According to harmonic transition-state theory on optB88-vdW//rev-vdW-DF2, the reaction HCOOH* → HCOO* + H* on Ir(111) precovered with 1.9 hfac per nm² (1.61 nm² cell, hfac: hexafluoroacetylacetonate) (remark: the same calculation in rev-vdW-DF2 missed its lab check on clean surfaces' barriers; any barrier to entering the layer is left out) has a log10 of the reaction probability per collision from the gas (300 °C, if the layer doesn't block it) of -0.2. According to harmonic transition-state theory on RPBE//rev-vdW-DF2, the reaction Ti(CH3)2Cp2* → Ti(CH2)(CH3)Cp2* + H* on Si-terminated C54-TiSi2(111) precovered with 3.9 N(CH3)2 per nm² (1.82 nm² cell) (remark: the barrier may be too high, as the path starts above the reactants' lowest state; the layer rearranges into a higher form than its reference, and a lower one may exist; the search may have missed a lower arrangement of the layer; only an estimate, as no saddle converged; may be too fast, as any rise to the separated fragments isn't counted) has a log10 of the reaction probability per collision from the gas (300 °C, if the layer doesn't block it) of -43.8. According to harmonic transition-state theory on optB88-vdW//rev-vdW-DF2, the reaction MoH2Cp2* → MoH2(cyclo[CCHCHCHCH])(Cp)* + H* on Mo(111) (remark: the same calculation in rev-vdW-DF2 missed its lab check on barriers; it probably has a faster way to split; only an estimate, as no saddle converged; further bonds break past the saddle) has a log10 of the reaction probability per collision from the gas (300 °C) of 0.0. According to harmonic transition-state theory on rev-vdW-DF2, the reaction Al(CH3)F2* → Al(CH3)F* + F* on Pt(111) (remark: this method missed its lab check on barriers) has a log10 of the reaction probability per collision from the gas (300 °C) of -2.0. At the harmonic transition-state theory on RPBE//rev-vdW-DF2 level, MoOCl$_{4}$* → MoOCl$_{3}$* + Cl* on I-precovered, Si-terminated tetragonal MoSi$_{2}$(112) (5.6 I/nm²) (1.24 nm² cell) (remark: the surface itself rearranges; the layer rearranges into a higher form than its reference, and a lower one may exist; the search may have missed a lower arrangement of the layer; any barrier to entering the layer is left out; may be too fast, as any rise to the separated fragments isn't counted) shows a log10 of the reaction probability per collision from the gas (300 °C, if the layer doesn't block it) of -12.2. At the harmonic transition-state theory on rev-vdW-DF2 level, N$_{2}$H$_{4}$* → NH$_{2}$NH* + H* on Ru(0001) already carrying 5.9 × 10¹⁴ CH$_{3}$/cm² (1.02 nm² cell) (remark: this method missed its lab check on clean surfaces' barriers; any barrier to entering the layer is left out) shows a log10 of the reaction probability per collision from the gas (300 °C, if the layer doesn't block it) of 0.0. According to harmonic transition-state theory on r2SCAN+rVV10//rev-vdW-DF2, the reaction Rh(C2H4)2(acac)* → Rh(C2H4)2* + acac* on Rh(111) precovered with 1.3 acac per nm² (1.57 nm² cell, acac: acetylacetonate) (remark: the same calculation in rev-vdW-DF2 missed its lab check on clean surfaces' barriers; any barrier to entering the layer is left out; the slab's lower magnetic state isn't used; may be too fast, as any rise to the separated fragments isn't counted) has a log10 of the reaction probability per collision from the gas (300 °C, if the layer doesn't block it) of 0.0. At the harmonic transition-state theory on RPBE//rev-vdW-DF2 level, the reaction Pt(CH3)3(Cp)* → Pt(CH3)3* + (Cp)* on Si-terminated PtSi(011) (axes b < a < c) precovered with 3.8 N(CH3)2 per nm² (1.58 nm² cell) (remark: DFT didn't follow the whole path; may be too fast, as any rise to the separated fragments isn't counted) shows a log10 of the reaction probability per collision from the gas (300 °C, if the layer doesn't block it) of -30.1. At the harmonic transition-state theory on RPBE//rev-vdW-DF2 level, the reaction Co(tmeda)Cl2* → Co(CH3N(CH2)CH2CH2N(CH3)CH3)Cl2* + H* on Co/Si-terminated CoSi(100) precovered with 2.6 N(CH3)2 per nm² (1.56 nm² cell, tmeda: tetramethylethylenediamine) (remark: the barrier may be far too high, as the path may not begin at the reactant's lowest pose; any barrier to entering the layer is left out; may be too fast, as any rise to the separated fragments isn't counted) shows a log10 of the reaction probability per collision from the gas (300 °C, if the layer doesn't block it) of -33.8. According to harmonic transition-state theory on rev-vdW-DF2, Ti(CH$_{3}$)Cl$_{3}$* dissociation to Ti(CH$_{3}$)Cl$_{2}$* + Cl* on the (110) face of Al-terminated Al$_{3}$Ti carrying 7.1 CH$_{3}$ per nm² (1.4 nm² cell) (remark: this method missed its lab check on clean surfaces' barriers; the layer has a lower arrangement that the search missed; the surface itself rearranges; the layer rearranges into a higher form than its reference, and a lower one may exist; the search may have missed a lower arrangement of the layer; the layer is metastable; a lower path may have been missed; only an estimate, as no saddle converged; may be too fast, as any rise to the separated fragments isn't counted) has a log10 of the reaction probability per collision from the gas (300 °C, if the layer doesn't block it) of -16.1. At the harmonic transition-state theory on RPBE//rev-vdW-DF2 level, the reaction Al(CH3)3* → Al(CH3)2* + CH3* on Al-terminated γ-TiAl(110) precovered with 17.5 Al per nm² (1.37 nm² cell) shows a log10 of the reaction probability per collision from the gas (300 °C) of -4.5. At the harmonic transition-state theory on optB88-vdW//rev-vdW-DF2 level, SiH$_{2}$I$_{2}$* dissociation into SiHI$_{2}$* and H* on Si-terminated NbSi$_{2}$(10-12) with 5.2 preadsorbed I atoms per nm² (1.53 nm² cell) (remark: the same calculation in rev-vdW-DF2 missed its lab check on clean surfaces' barriers; the surface itself rearranges; any barrier to entering the layer is left out) shows a log10 of the reaction probability per collision from the gas (300 °C, if the layer doesn't block it) of -4.1.